DFT results

cubic TaFe₄Sn [F4̄3m, cubic] by DFT-r2SCAN → energy of formation -0.02 eV/atom
orthorhombic ScZr₂Co [Pnma, orthorhombic] by DFT-r2SCAN → energy of formation -0.12 eV/atom
monoclinic Ba₂Mg₂Zn₃ [C2/m, monoclinic] by DFT-r2SCAN → energy of formation -0.11 eV/atom
Cs2CeFe2O6 [R-3m] by r2SCAN+U → energy of formation -2.07 eV/atom
cubic Fr₂KScF₆ [Fm3̄m, cubic] by DFT-r2SCAN → energy of formation -3.56 eV/atom
Sn5Te4Se [I4/mmm] by r2SCAN+rVV10 → energy of formation -0.30 eV/atom
monoclinic SrGa₂I₈ [C2/m, monoclinic] by r2SCAN+rVV10 → energy of formation -0.91 eV/atom
tetragonal CoCrGeO₆ [P4₂nm, tetragonal] by r2SCAN+U → energy of formation -1.60 eV/atom
monoclinic NaSrAuSe₂ [P2/c, monoclinic] by r2SCAN+rVV10 → energy of formation -1.34 eV/atom
trigonal AcH₂At [P3̄m1, trigonal] by r2SCAN+rVV10 → energy of formation -1.02 eV/atom
cubic Sr₂CaIrO₆ [Fm3̄m, cubic] by DFT-r2SCAN → energy of formation -2.32 eV/atom
rhombohedral Zr₂Ir₃Ge [R3̄m, rhombohedral] by DFT-r2SCAN → energy of formation -0.82 eV/atom
monoclinic CaCuRhO₄ [C2/c, monoclinic] by r2SCAN+U → energy of formation -1.60 eV/atom
rhombohedral ordered Cs₀.₅Na₀.₅TcO₄ [R3̄m, rhombohedral] by DFT-r2SCAN → energy of formation -1.80 eV/atom
MnPt6Au [P4/mmm] by DFT-r2SCAN → energy of formation -0.24 eV/atom
trigonal NaTbSnCl₆ [P3̄1c, trigonal] by r2SCAN+rVV10 → energy of formation -2.06 eV/atom
tetragonal V₅Cr₄Rh [P4/mmm, tetragonal] by DFT-r2SCAN → energy of formation -0.10 eV/atom
triclinic SrCr(PO₄)₂ [P1̄, triclinic] by r2SCAN+U → energy of formation -2.56 eV/atom
rhombohedral BiCd₂SbO₆ [R3, rhombohedral] by DFT-r2SCAN → energy of formation -1.40 eV/atom
Mn5Ga6 [C2/m] by DFT-r2SCAN → energy of formation -0.18 eV/atom
orthorhombic Ba₂GeTeSe₅ [Cmc2₁, orthorhombic] by r2SCAN+rVV10 → energy of formation -1.17 eV/atom
orthorhombic RbMgGaF₆ [Imma, orthorhombic] by DFT-r2SCAN → energy of formation -3.30 eV/atom
NbVFe2 [P4/mmm] by DFT-r2SCAN → energy of formation 0.01 eV/atom
orthorhombic NiRuZnGa [Pmmm, orthorhombic] by DFT-r2SCAN → energy of formation -0.30 eV/atom